compound & system & theory & remark & result \\
\hline
amorphous indium gallium oxide with an atomic In:Ga ratio of 1:5 & Ga atom (bonded to 4 O; to 5 O without the defect; 3.69 Å from the defect) at an O vacancy (charge +2; the missing O was bonded to 1 In and 2 Ga; nearest metals Ga at 2.5 Å, In at 2.7 Å, In at 3.4 Å, Ga at 3.6 Å and Ga at 3.7 Å) & DFT (r2SCAN) & such values missed their lab check; a learned potential made the glass; includes a lasting rearrangement of the glass & nuclear quadrupole coupling constant C_Q of ⁷¹Ga -26.4 MHz; asymmetry parameter η of the electric field gradient tensor 0.80 \\
a-InGaZnO (In:Ga:Zn = 1:4:1) & Ga atom (bonded to 5 O at 1.81 to 2.17 Å), defect-free, quenched sample 4 & DFT (r2SCAN) & such values missed their lab check; a learned potential made the glass & nuclear quadrupole coupling constant C_Q of ⁷¹Ga 12.3 MHz; asymmetry parameter η of the electric field gradient tensor 0.31 \\
amorphous gallium zinc oxide with an atomic Ga:Zn ratio of 5:1 & Ga atom (bonded to 5 O at 1.93 to 1.99 Å), defect-free, quenched sample 4 & HSE06 on r²SCAN geometries & such values missed their lab check; a learned potential made the glass & nuclear quadrupole coupling constant C_Q of ⁷¹Ga 23.5 MHz \\
a-Ga₂O₃ & Ga atom (bonded to 4 O; 3.59 Å from the defect) at an O vacancy (charge +2; the missing O was bonded to 3 Ga; nearest metals Ga at 2.4 Å, Ga at 2.7 Å, Ga at 2.8 Å, Ga at 3.0 Å and Ga at 3.0 Å) & LAK on r²SCAN geometries & such values missed their lab check; a learned potential made the glass & nuclear quadrupole coupling constant C_Q of ⁷¹Ga -6.1 MHz \\
amorphous Ga-Zn oxide (Ga:Zn = 2:1) & Ga atom (bonded to 5 O; 2.27 Å from the defect) at interstitial H (charge +1; as a hydroxyl; nearest metals Ga at 2.3 Å, Zn at 2.6 Å, Zn at 2.6 Å, Ga at 3.0 Å and Zn at 3.3 Å) & DFT (r2SCAN) & such values missed their lab check; a learned potential made the glass & nuclear quadrupole coupling constant C_Q of ⁷¹Ga 11.8 MHz; asymmetry parameter η of the electric field gradient tensor 0.86 \\
amorphous indium gallium oxide with an atomic In:Ga ratio of 1:2 & Ga atom (bonded to 6 O; 3.99 Å from the defect) at interstitial H (charge -1; as H on metal; nearest metals Ga at 1.5 Å, Ga at 1.9 Å, Ga at 2.8 Å, In at 3.0 Å and Ga at 3.1 Å) & LAK on r²SCAN geometries & such values missed their lab check; a learned potential made the glass; usually not the lowest form at this charge & nuclear quadrupole coupling constant C_Q of ⁷¹Ga -23.9 MHz \\
amorphous gallium zinc oxide with an atomic Ga:Zn ratio of 1:1 & Ga atom (bonded to 4 O; 2.89 Å from the defect) at an O vacancy (charge +2; the missing O was bonded to 2 Ga and 1 Zn; nearest metals Zn at 2.5 Å, Ga at 2.9 Å, Ga at 2.9 Å, Zn at 2.9 Å and Ga at 3.1 Å) & HSE06 on r²SCAN geometries & such values missed their lab check; a learned potential made the glass; includes a lasting rearrangement of the glass; the sign means little, as η is near 1 & nuclear quadrupole coupling constant C_Q of ⁷¹Ga -23.4 MHz \\
a-InGaZnO (In:Ga:Zn = 2:3:1) & Ga atom (bonded to 4 O; 2.42 Å from the defect) at an O vacancy holding two H (charge 0; as two H on metals; the missing O was bonded to 1 In and 2 Ga; nearest metals Ga at 1.8 Å, In at 2.2 Å, Ga at 2.4 Å, Ga at 3.4 Å and Ga at 3.8 Å) & DFT (r2SCAN) & such values missed their lab check; a learned potential made the glass & nuclear quadrupole coupling constant C_Q of ⁷¹Ga 27.7 MHz; asymmetry parameter η of the electric field gradient tensor 0.45 \\